We ran r2SCAN+rVV10 on RbLaS2(10-14) with a Mg(10-11) overlayer (remark: this method failed a lab check: work of separation) and found that its work per unit area to separate the interface into two free surfaces is 0.474 J/m^2.